DFT results

## trigonal Ge2Sc2O5 (P-3m1)
rev-vdW-DF2 results
V/N: 13.1 Å3/atom